| Formula | Symmetry | Case | Method | Remark | Result |
|---|---|---|---|---|---|
| Co | P6_3/mmc, No. 194 | phosphorus atoms randomly occupying cobalt lattice sites, 3.1 defects per 100 lattice sites, initialized ferromagnetically | PBEsol | - | density of states at the Fermi level 0.86 states/(eV atom) |
| B3-type GaN:Ge with cation-site occupancies of 18.8% Ge and 6.25% compensating vacancies | - | fully relaxed, single Ga36Ge9N48 SQS | LDA | not checked against measurements | lattice constant a 4.445 Å |
| chlorinated (-111)-oriented slab of monoclinic HfO2 with 9.2 × 10¹⁴ chlorine atoms per cm² | - | top Hf atom (originally bonded to 4 O and 3 Cl) carrying 3 NMe2 (the surface has 3 Cl fewer), in-plane supercell area: 1.31 nm2 | r2SCAN+rVV10 | includes the strain of a crowded layer | Bader charge of the Hf atom 2.41 e; total Bader charge of the ligands -1.62 e; outward displacement of the Hf atom 3.92 Å; length of the Hf atom's shortest bond to the surface 2.64 Å; number of the Hf atom's remaining bonds to the surface 2 |
| an isolated pair of neutral Sr and Bi atoms | - | lowest electronic state found, relative to the separate atoms | scalar-relativistic CCSD(T) | not checked against measurements | interaction energy (1 Å apart) 298.2 eV |
| the reaction cyclo[CCCCHCH]* → CCHCHCC* on Al-terminated RuAl(100) | - | - | harmonic transition-state theory on rev-vdW-DF2 | this method missed its lab check on barriers | log10 of the forward rate constant in s⁻¹ (200 °C) -2.3; log10 of the forward rate constant in s⁻¹ (300 °C) 0.4; log10 of the forward rate constant in s⁻¹ (400 °C) 2.4; log10 of the backward rate constant in s⁻¹ (300 °C) 4.7 |
| SiH on the Si-terminated (021) facet of TiSi2 in the C49 structure (axis convention a < c < b) | - | - | rev-vdW-DF2 | - | net Bader charge on the adsorbate -0.18 e; work function change on adsorption (one adsorbate per 1.36 nm²) -0.14 eV; highest harmonic wavenumber of the adsorbate 2086 cm-1 |
| AlN | - | complex of a Mg atom occupying an Al lattice site and an Al-site vacancy, most favourable atomic arrangement for each defect charge | HSE06 | the pair may not be bound; not checked against measurements | change in formation energy at a hydrostatic volume change of -1.5% (charge -2, Fermi level at the valence band top) 184 meV; change in formation energy at a hydrostatic volume change of +1.5% (charge -2, Fermi level at the valence band top) -200 meV; change in formation energy at -2% biaxial strain in the (001) plane (charge -2, Fermi level at the valence band top) 806 meV; change in formation energy at +2% biaxial strain in the (001) plane (charge -2, Fermi level at the valence band top) -960 meV; change in formation energy at -1% strain under uniaxial stress along [100] in the most favourable orientation (charge -2, Fermi level at the valence band top) 145 meV; change in formation energy at +1% strain under uniaxial stress along [100] in the most favourable orientation (charge -2, Fermi level at the valence band top) -192 meV |
| dissociative (e,2e) ionization of gas-phase Pb(OH) to Pb⁺ and neutral OH | - | - | r2SCAN-D4//ωB97X-D3(BJ) | not checked against measurements | thermochemical threshold energy at 0 K 9.95 eV |